the elementary step *H2O2 → 2 *OH on Ir(111) in the presence of 2.9 preadsorbed CH2CHCH2 species per nm² (surface cell area 1.03 nm²) was studied in optB88-vdW//rev-vdW-DF2 (remark: not checked against measurements), where its energy of reaction with all species adsorbed separately equals -2.62 eV.
Within RPBE//rev-vdW-DF2, WOCl4 adsorbed on Si-terminated tetragonal WSi2(112) precovered with 4.8 CH3 per nm² (surface cell area 1.24 nm²) (remark: the same calculation in rev-vdW-DF2 missed its lab check on clean surfaces; includes a transfer of charge that depends on the cell, and is probably overstated; an adsorbed state may be short-lived; it binds differently on the clean surface) is found to have an E_ads − E_ads(clean surface), positive if weaker of 0.79 eV.
Bi on Si's site next to Zn on Si's site in diamond cubic Si (Fd-3m) (charge 0, spin 1/2, about Cs symmetry, nucleus: Zn with 3 Si at 2.33 to 2.44 Å and 1 Bi at 2.66 Å, part of the defect, 2.44 Å from the atom with the most spin) was studied in DD-PBE0 on HSE06 geometries (remark: probably depends on the cell's size), where its quadrupole coupling constant of ⁶⁷Zn equals -34.1 MHz and its N↑ − N↓ in the atom's Voronoi cell equals 0.096 electrons.
Within DFT (r2SCAN), the Zr_W defect in W (Pm-3n) (lowest-energy inequivalent site) is found to have a QTAIM atomic charge q(Zr) of 1.32 e, a Zr magnetic moment of 0 μ_B, a relaxation volume ΔV_rel of 4.5 Å^3 and a minimum Zr-W distance of 2.58 Å.
Within r2SCAN+rVV10, the etch step (*O)3SiH + HF(g) + H2O(g) → (*O)2SiHF + *OH + H2O(g) (HF breaking the Si-O back bond, with H2O as the proton's relay) on α-cristobalite SiO2(101) with 4.9 Si-H per nm² (1.63 nm² cell) (remark: charges from the smooth valence density) is found to have an atoms-in-molecules charge on the reacting silicon atom in the transition structure of 3.13 e and an atoms-in-molecules charge on the reacting fluorine atom in the transition structure of -0.85 e.
An O atom (bonded to 1 Ga and 2 Zn at 1.79 to 1.96 Å) in amorphous multicomponent oxide with In, Ga and Zn cations in a mole ratio of 1:3:6 (quenched structure 5, no defects) was studied in DFT (r2SCAN) (remark: such values missed their lab check; a learned potential made the glass), where its ¹⁷O QCC (C_Q) equals 4.97 MHz and its quadrupolar asymmetry parameter η_Q equals 0.56.
Within hybrid DFT (HSE06), near-interfacial oxygen vacancy in the GeO2/Ge(001) system (0.6 Å into the amorphous GeO2 from interface 1, total charge 0, reaction: among the atoms of Ge-Ge + HCl, a step that breaks Ge-Ge and O-H and forms Ge-Cl, Ge-O, Ge-H and Ge-O) (remark: one path at one site in one model; a more direct path may be much lower; may include a change elsewhere in the stack; not checked against measurements) is found to have a transition-state energy relative to the isolated neutral site and gas-phase HCl of 1.59 eV.
the gas-phase ligand-exchange reaction Sc(N(CH3)2)3 + BH3 → ScH(N(CH3)2)2 + BH2N(CH3)2 was studied in r2SCAN-D4//ωB97X-D3(BJ) (remark: not checked against measurements), where its ΔH_rxn at 298 K equals -67.7 kJ/mol.
the surface reaction Al(Me-amd)(C2H5)(ads) → Al(Me-amd)(ads) + C2H5(ads) on RuAl(110) (Al/Ru termination) (Me-amd: N,N'-dimethylacetamidinate) was studied in r2SCAN+rVV10//rev-vdW-DF2 (remark: the same calculation in rev-vdW-DF2 missed its lab check; the slab's lower magnetic state isn't used), where its activation energy (E_a) relative to the adsorbed reactant state equals 0.17 eV.
The Ga_Al–Y_Al pair in alpha-Al2O3 (charge -1, spin 1/2, about C1 symmetry, nucleus: Y with 6 O at 2.03 to 2.34 Å, part of the defect, 2.75 Å from the atom with the most spin) was studied in hybrid DFT (HSE06) (remark: this charge is never the stable one), where its N↑ − N↓ in the atom's Voronoi cell equals 0.070 electrons, its PAW-sphere s spin population of the atom equals 0.005 electrons, its site-projected net spin of p character (PAW sphere) equals 0.014 electrons, its N_d↑ − N_d↓ in the atom's PAW sphere equals 0.065 electrons and its f-projected spin magnetization within the atom's PAW sphere equals 0.009 electrons.
Within r2SCAN ΔSCF on r2SCAN+rVV10 geometries, a Cl atom (in AlCl2; bonded to Al; accepting 2 H bonds from O) of the adsorbed product of the step O-H* + AlCl3 → O-AlCl2* + HCl on amorphous HfO2 with 6.7 OH groups/nm² (at a coverage of 0.84/nm²) (remark: its lab check passed, but had no case like this; one small patch, and a learned potential made the glass; the product may have lower forms) is found to have a Cl 2p3/2 binding energy (referenced to the vacuum level of the adsorbate-free surface, calibrated to one measured line) of 203.62 eV.
amorphous Ta60Al15C25 (melt-quenched) was studied in DFT-PBEsol (remark: a learned potential made the glass), where its shortest Al–Al nearest-neighbor distance equals 2.46 Å, its smallest distance between aluminum and carbon atoms equals 1.98 Å, its smallest distance between aluminum and tantalum atoms equals 2.50 Å, its shortest C–C nearest-neighbor distance equals 2.55 Å, its smallest distance between carbon and tantalum atoms equals 1.97 Å and its shortest Ta–Ta nearest-neighbor distance equals 2.59 Å.